compound; space group; functional; result
AgZnInF6; P-31c; r2SCAN meta-GGA; "C11 106 GPa; C12 69.9 GPa; C13 38.7 GPa; C33 41.1 GPa; C44 13.4 GPa; C15 5.4 GPa"
LaAgCd; P-6m2; r2SCAN meta-GGA; "intensity reflection coefficient at 450 nm 48 %; intensity reflection coefficient at 550 nm 66 %; intensity reflection coefficient at 633 nm 71 %; intensity reflection coefficient at 650 nm 72 %"
OsO3F2; P2_1/c; r2SCAN+rVV10; bulk modulus B 24 GPa
Y2Ni4ZnSn3; P-4m2; r2SCAN meta-GGA; "bare plasma frequency ωpl 4.24 eV; √⟨v_F²⟩ 4.48 ×10⁵ m/s; product of electrical resistivity ρ and carrier mean free path λ 12.8 ×10⁻¹⁶ Ω m²; ħω_p,min 3.63 eV; highest plasma frequency ωp in any direction 4.52 eV; product of resistivity and electron mean free path along the most favourable axis 11.2 ×10⁻¹⁶ Ω m²"
Ca2Cu17; R-3m; r2SCAN meta-GGA; "Cu 3d PDOS per atom integrated over occupied states 9.8; occupied Cu 3d band centre relative to EF -3.07 eV"
Pt4Zn5Ga2; P2/m; r2SCAN meta-GGA; "optical absorption per unit volume of a small spherical particle in water between 400 and 700 nm 22 μm²/μm³; optical absorption per unit volume of a small spherical particle in water between 700 and 1350 nm 6.1 μm²/μm³"
KBeInF4; P2_1/m; HSE06 hybrid DFT; calculated band-gap energy 1.8 eV
SrPbGeO4; P212121; r2SCAN meta-GGA; effective mass of electrons 1.40 mₑ